Simulation summary

We ran r2SCAN on a (11-1)-oriented thortveitite-type calcium pyroarsenate surface (remark: perhaps lowered by a distortion) and found that its surface energy is 0.75 J/m2.

We ran r2SCAN+rVV10 on a (51-1)-oriented Co2Ni5 surface in C2/c, no. 15 and found that its surface energy is 2.71 J/m2.

We ran r2SCAN+rVV10 on the (010) surface of Y2Zn5Si in Cmcm and found that its surface energy is 1.52 J/m2.

When a (10-10)-oriented NaSiP surface in P6_3mc, no. 186 is calculated with r2SCAN+rVV10, the surface energy is 0.84 J/m2.

When a (101)-oriented ordered Cd0.8Zn0.2Te surface in I-4m2, no. 119 is calculated with r2SCAN+rVV10, the surface energy is 0.43 J/m2.

We ran r2SCAN on a (310)-oriented Fe13Si3 surface in Pm-3m, no. 221 and found that its surface energy is 2.36 J/m2.

When a (001)-oriented ScTi2Sn surface in Cmcm, no. 63 is calculated with r2SCAN+rVV10, the surface energy is 1.77 J/m2.

When a (110)-oriented NiZnSn surface in F-43m, no. 216 (spin-unpolarized) is calculated with r2SCAN, the surface energy is 1.16 J/m2.